gas-phase dissociation ZnMe(nBu) → Zn(nBu) + CH3 by r²SCAN-D4//ωB97X-D3(BJ) (remark: not checked against measurements) → bond dissociation energy D_0 2.89 eV
P atom occupying an Ta site in amorphous Ta4N5, mean over sites by r2SCAN meta-GGA (remark: not checked against measurements; a learned potential made the glass) → substitutional formation energy referenced to bulk P and bulk Ta 1.91 eV
gaseous Fe(O2CH)2, name: bis(formato)iron by binary-encounter-Bethe (BEB) theory on Hartree-Fock orbitals with an ωB97M-V threshold (remark: not checked against measurements; Hartree-Fock's electronic state may differ from DFT's) → total ionisation cross section σ_ion for 70 eV electrons 10.6 Å², total ionisation cross section σ_ion for 100 eV electrons 11.2 Å², total ionisation cross section σ_ion for 200 eV electrons 10.0 Å², total ionisation cross section σ_ion for 500 eV electrons 6.55 Å², total ionisation cross section σ_ion for 1000 eV electrons 4.16 Å²
clean Cu(111), F atom (bonded to C; one of 3 alike) of intact adsorbed CF3COOH, coverage 1.14 per nm² by r²SCAN ΔSCF on r²SCAN+rVV10 geometries (remark: not checked against measurements; the hole is probably overscreened in this small cell; a charge-transfer final state, so the main line may lie higher) → F 1s binding energy shift relative to F bonded to C in gas-phase CF3COOH (work function of the adsorbate-free surface added) -1.31 eV, F 1s core-level shift minus its initial-state part, both relative to F bonded to C in gas-phase CF3COOH and with the adsorbate-free surface work function added -1.63 eV
TDMAH adsorbed on clean Ir(111), coverage 0.98 per nm², intact by r²SCAN+rVV10 → Bader charge on the adsorbate (net, positive for electron loss) 0.42 e, ΔWF on adsorption -1.66 eV
β-Si3N4(0001) with 6.0 NH2 and 6.0 NH per nm², band of the antisymmetric N-H stretch of weakly hydrogen-bonded NH2 bonded to Si (4 modes per cell) at the reacting site before the step N-MoF5* + N2H4 → N-MoF4(NHNH2)* + HF (earlier: MoF6 binds at N-H and loses F as HF; one surface proton had also moved), 1.5 nm² cell by r²SCAN+rVV10 → mean bond length ⟨r⟩ of the stretching bonds 1.010 Å, axial component of the bond's Cartesian interatomic force constant 42.4 eV/Å², hydrogen-bond length from H to F or N 2.34 Å
electron-induced dipolar dissociation of gaseous FeF(CO)4 into F⁻ and Fe(CO)4⁺ by B2GP-PLYP-D3(BJ)//ωB97X-D3(BJ) (remark: not checked against measurements; a ground state's spin is unsure) → 0 K thermochemical threshold energy 7.97 eV
3C-SiC in F-43m, No. 216, Sn substitutional on C (SnC) by DD-RSH-CAM → nearest-neighbor Sn-Si distance (charge state 0) 2.30 Å, Sn displacement from the ideal lattice site, charge state 0 0.00 Å
isolated system of one neutral nitrogen atom and one neutral xenon atom, lowest electronic state found, relative to the separate atoms by scalar-relativistic r²SCAN (remark: not checked against measurements) → interatomic potential at 0.5 Å 788.2 eV, interatomic potential at 0.6 Å 451.7 eV, interatomic potential at 0.7 Å 275.5 eV, interatomic potential at 0.8 Å 176.6 eV, interatomic potential at 0.9 Å 115.9 eV, interatomic potential at 1 Å 74.16 eV
bare Mo(110), reaction Hf(NMe2)4 → C8H23HfN4* + H* (by C-H scission; Hf(NMe2)4 = tetrakis(dimethylamido)hafnium) at a full inhibitor layer of acetic acid (bound by AcOH → C2H3O* + O* + ½ H2; 3.9 per nm²), 1.54 nm² cell, gas at 10 Pa by transition-state theory on r²SCAN+rVV10 (remark: not checked against measurements; a product has no bond to the surface, and might desorb; assumes that the H is carried off; with estimated vibrations) → common logarithm of the net per-site reaction rate in s⁻¹ at 150 °C, competition from other reactions ignored -4.3, common logarithm of the net per-site reaction rate in s⁻¹ at 250 °C, competition from other reactions ignored -4.7, common logarithm of the net per-site reaction rate in s⁻¹ at 350 °C, competition from other reactions ignored -4.9
CoSi2(111) (bare, Si-Co-Si termination), surface Co atom (bonded to 7 Si, and to Mo of the adsorbate; 0.6 Å below the adsorbate-free surface's top heavy atom) beside reacted Mo(CO)6 (split into C5MoO5 (on Co and Si) and CO (on Co)), coverage 0.91 per nm² by RPBE ΔSCF on r²SCAN+rVV10 geometries (remark: its lab check passed, but had no case like this; other products may be lower) → Co 2p3/2 relative binding energy (substrate line set to zero) -0.19 eV
a-InZnO (In:Zn = 1:3), Zn atom (bonded to 4 O; 3.28 Å from the defect) at an O vacancy (charge +2; the missing O was bonded to 2 In and 2 Zn; nearest metals In at 1.6 Å, Zn at 2.8 Å, In at 2.8 Å, Zn at 3.2 Å and Zn at 3.2 Å) by HSE06 on r²SCAN geometries (remark: such values missed their lab check; a learned potential made the glass; includes a lasting rearrangement of the glass) → zinc-67 quadrupolar coupling C_Q -25.7 MHz